Simulation summary

r²SCAN gives an O atom (bonded to 2 In and 2 Ga; 3.28 Å from the defect) at interstitial H (charge -1; as a hydroxyl; nearest metals Ga at 2.5 Å, Ga at 2.6 Å, Ga at 2.6 Å, In at 2.8 Å and In at 2.8 Å) in amorphous 3:2:1 indium-gallium-zinc oxide (remark: such values missed their lab check; a learned potential made the glass; it may ionize in a larger cell; metals trap two of the electrons, and in HSE06 such forms are almost never as stable as charge +1; includes a lasting rearrangement of the glass) a ¹⁷O quadrupole coupling C_Q (eQV_zz/h) of 2.89 MHz and a η (EFG) of 0.38.

DD-RSH-CAM predicts that an interstitial W atom (W_i) in C-type Sc2O3 (remark: a lower state may be missing; a further charge may be stable; this method missed its lab check) has a highest stable defect charge state of 6 e and a minimum stable charge state of 0.00 e.

r²SCAN ΔSCF on r²SCAN+rVV10 geometries predicts that a C atom (in C7H9; bonded to 2 H and 2 C) of the adsorbed product of the step Ru(EtCp)2 → Ru(EtCp)* + EtCp* on bare Ir(111) (coverage 0.98 per nm²) (remark: its lab check passed, but had no case like this; the product may have lower forms) has a C 1s core-level binding energy (CLBE, Fermi-level reference, aligned to one measured peak) of 284.66 eV.

r²SCAN+rVV10 gives the short-circuited Ru(0001)/Pca2_1-HfO2(111)/Ru(0001) heterostructure (6 cation planes thick, hcp Ru strained to fit the film, abrupt single-domain model, polarization counted from cubic fluorite, polarized from bottom to top, with one O vacancy just above cation plane 4 from the bottom (by its place in the cubic fluorite), on a site that is fourfold in the bulk, one per 45 Å², neutral cell, planes counted from the interface that the polarization points away from) (remark: not checked against measurements) an avg. cation Bader charge, cation plane no. 1 of 2.57 e, an avg. cation Bader charge, cation plane no. 2 of 2.66 e, an avg. cation Bader charge, cation plane no. 3 of 2.66 e, an avg. cation Bader charge, cation plane no. 4 of 2.43 e, an avg. cation Bader charge, cation plane no. 5 of 2.60 e and an avg. cation Bader charge, cation plane no. 6 of 2.51 e.

HSE06-D3(BJ)//r²SCAN+rVV10 predicts that the reaction AlCl3(NMe3)* + NMe3(g) → AlCl3(NMe3)2* at a top Al atom (originally bonded to 3 O) on bare α-Al2O3(0001) (1.37 nm² cell) (remark: not checked against measurements; a state may be metastable) has a reaction energy for uptake of the ligand of -0.23 eV.

r²SCAN predicts that BAs (F-43m, #216) (in hydrostatic tension) has a change in volume at 12% average linear strain of 40.5 %, a change in volume at 14% average linear strain of 48.2 %, a change in volume at 16% average linear strain of 56.1 %, a change in volume at 18% average linear strain of 64.3 % and a change in volume at 20% average linear strain of 72.8 %.

rev-vdW-DF2 gives S in place of one N atom in the top plane of the TiN(100) surface (S relaxes off the site) a perpendicular height of sulfur measured from the outermost atoms of the clean surface of 1.10 angstrom, a distance of S from the ideal lattice position of 1.10 angstrom, a distance between S and the closest Ti atom of 2.54 angstrom, a Bader effective charge of S of -1.19 e and a maximum host-atom displacement of 0.12 angstrom.

HISS predicts that Cu at the Al position (Cu_Al) in rhombohedral LaAlO3 (R-3c, #167) (net spin 1 μB at charge +1 and 2 μB at charge 0) (remark: such values missed their lab check) has an effective vibrational energy ħΩ of the charge +1 state along the +1/0 configuration coordinate of 42 meV, an E(q = 0, Req of q = +1) − E(q = 0, Req of q = 0) of 1.06 eV, a Huang–Rhys factor S for relaxation in charge state 0 from the geometry of charge state +1 of 20, an effective vibrational energy ħΩ of the charge 0 state along the +1/0 configuration coordinate of 46 meV and a FWHM at 0 K of the luminescence from electron capture by a centre of charge +1 of 0.59 eV.

ωB97M-V//r²SCAN+rVV10 gives the reaction Si-H* + Ti(NMe2)4 → Si-Ti(NMe2)3* + HNMe2 (ligand exchange on a hydrogen-ended surface) on Si0.5Ge0.5(100)-(2×1):H surface (one H per dimer atom) (1.22 nm² cell) (remark: not checked against measurements; one random arrangement of the alloy) a precursor-state adsorption energy before reaction (negative = bound) of -0.76 eV, an energy change on going from the separated reactants to the separated products of -0.21 eV, a ΔE_rxn from the separated reactants to the adsorbed products, prior to desorption of -0.30 eV and a desorption energy E_des (gaseous product) of 0.09 eV.

r²SCAN gives Zn2SnO4 (P4122) containing 7.7×10²⁰ cm⁻³ substitutional Sb on Sn sites (6.25% site fraction) (periodic array of neutral dopants, at the undoped r2SCAN lattice) (remark: the same calculation in HSE06 missed its lab check) a relative SOC correction to m_opt for the undoped host with rigid bands at the same electron concentration n of 0.0 %.

G0W0 from r²SCAN + r²SCAN+rVV10 relaxation energies gives Bi on Zn's site in ZnTe (F-43m) (remark: spin-orbit coupling matters here, and is left out; not converged with the cell's size; not checked against measurements) a (+/0) thermodynamic transition level above the valence band edge of 1.69 eV and a (0/-) thermodynamic transition level above the valence band edge of 1.98 eV.

r²SCAN+rVV10 gives an isolated S adatom on Ti(0001) (remark: not checked against measurements) an energy of adsorption from the free atom (negative for stable adsorption) of -6.766 eV.

r²SCAN+rVV10 predicts that the band of the antisymmetric deformation of CH3 bonded to three Ru (2 modes per cell) at the reacting site after the step NMe2* → NMe* + CH3* (earlier: NMe2 is adsorbed alone) on bare Ru(0001) (1.0 nm² cell) (remark: such values missed their lab check in r2SCAN+rVV10; the product may have lower forms) has an intensity-weighted mean harmonic frequency of 1321 cm-1 and a harmonic freq. (deuterated, H → D) of 959 cm-1.

r²SCAN ΔSCF gives Sc on Ga's site in zinc-blende GaAs (F-43m) (charge 0, atom: As with 3 Ga at 2.44 Å and 1 Sc at 2.60 Å, 2.6 Å from the defect) (remark: such values missed their lab check; one k-point can split like atoms by about 0.3 eV) an As 3d core-level shift relative to the perfect crystal of -0.33 eV, an As 3d initial-state CLS vs. defect-free bulk of -0.41 eV and a final-state relaxation contribution to the As 3d BE shift from the perfect-lattice value of 0.08 eV.

HSE06 ΔSCF predicts that an O atom (bonded to 3 Zr at 2.04 to 2.30 Å; 1.7 Å from the defect's centre; 5.6 Å into the amorphous ZrO2 from the interface) at an O vacancy (charge +2; 5.6 Å into the amorphous ZrO2 from the interface) in a stack of a-ZrO2/a-Al2O3 stack (remark: atoms' shifts narrowly missed their lab check; one small model of the interface; includes a wider rearrangement of the stack) has an O 1s core-level shift with respect to the mean binding energy in the interior of a-ZrO2 without the defect of 0.26 eV.

r²SCAN+rVV10 gives the etch step (*Cl)(*SbH)GaCl2 → the surface without it + GaCl3(g) (GaCl3 leaving; once the site has reacted with 3 HCl) on adsorbate-free GaSb(110) (1.58 nm² cell) (remark: not checked against measurements; no saddle was found) an activation barrier of 1.43 eV.

CCSD(T)//ωB97X-D3(BJ) gives the gas-phase ion-pair formation e⁻ + HfCp(NH2)2 → Hf(NH2)2⁺ + Cp⁻ + e⁻ (remark: not checked against measurements) a thermochemical onset at 0 K of 8.86 eV.

r²SCAN ΔSCF on r²SCAN+rVV10 geometries predicts that a C atom (in C2H6N; bonded to 3 H and N; one of 2 alike) of the adsorbed product of the step Ti(NMe2)4 → Ti(NMe2)3* + NMe2* on pristine p(2×2)-reconstructed Ge(100) with buckled dimers (coverage 0.78 per nm²) (remark: not checked against measurements; the product may have lower forms) has a C 1s binding energy shift with respect to C bonded to 3 H and N in gaseous tetrakis(dimethylamido)titanium, average of 8 such atoms of -0.84 eV, an initial-state part of the C 1s shift (relative to C bonded to 3 H and N in gaseous Ti(NMe2)4, a mean over 8 such atoms) of 0.85 eV and a final-state (screening) part of the C 1s shift (relative to C bonded to 3 H and N in gaseous Ti(NMe2)4, a mean over 8 such atoms) of -1.69 eV.

HISS predicts that Cl on O's site in amorphous In-Ga-Zn oxide (In:Ga:Zn = 5:1:6) (at an O site originally bonded to Zn at 1.94 Å, Zn at 1.97 Å, Zn at 2.03 Å, In at 2.10 Å, Fermi level at the conduction band minimum, against ½Cl2 and ½O2) (remark: a learned potential made the glass; not checked against measurements; one site in one model; includes a lasting rearrangement of the glass) has a defect formation energy, q = +1 of 1.60 eV.

r²SCAN with half a core hole predicts that an O atom (neighbours Zn at 1.87 Å (which has 3 O), Zn at 2.02 Å (4 O), Zn at 2.08 Å (4 O), In at 2.26 Å (5 O); 1.49 Å from the defect) at an O vacancy (charge +2; the missing O was bonded to 1 In and 3 Zn; nearest metals Zn at 2.1 Å, Zn at 2.1 Å, In at 2.5 Å, Zn at 2.8 Å and In at 3.3 Å) in amorphous In-Zn-O with In:Zn = 1:3 (1 eV broadening, energy scale calibrated to ZnO's measured peak) (remark: not checked against measurements; a learned potential made the glass) has a peak absorption cross section at the oxygen K edge (1st peak out of 4) of 1.42 Mb, an O K-edge XANES peak height (absolute cross section, 2nd of 4 peaks) of 0.98 Mb, a σ_peak (O K-edge XAS, peak 3 of 4) of 0.53 Mb and an absolute height of the 4th of 4 oxygen K-edge XAS peaks of 0.60 Mb.

r²SCAN gives a C self-interstitial (C_i) in diamond (C) (net spin 1 μB at charge -1 and 0 μB at charge -2, in a metastable form at charge -2) (remark: one charge would lose its carrier to a band) a mass-weighted lattice relaxation ΔQ between the -1 and -2 charge states of 0.21 amu^½ Å and a max. atomic displacement, -1/-2 of 0.02 angstrom.

optB88-vdW//rev-vdW-DF2 gives the reaction MoO2Cl2* → MoO2Cl* + Cl* on Si-terminated tetragonal MoSi2(112) precovered with 4.0 N(CH3)2 per nm² (1.24 nm² cell) (remark: the same calculation in rev-vdW-DF2 missed its lab check on clean surfaces' barriers; the saddle has no imaginary mode on a rigid slab; the surface itself rearranges; any barrier to entering the layer is left out) an apparent activation energy relative to the gas-phase reactant of -2.67 eV.

HSE predicts that a pair made of a missing S atom and C at the S position (v_S–C_S) in 2H-WS2 (2H polytype, at the measured lattice, charge -1, Cs but nearly C3v symmetry) has a mean separation of the defect's carbon atom from 3 neighbouring tungsten atoms of 1.967 angstrom.

r²SCAN predicts that a Ga atom (bonded to 4 O at 1.82 to 1.89 Å) (the 4th highest in coupling of 4 such) in am-Ga2O3 (defect-free, quenched sample 8) (remark: such values missed their lab check; a learned potential made the glass) has a C_Q(⁷¹Ga) of -22.4 MHz and a η (EFG) of 0.65.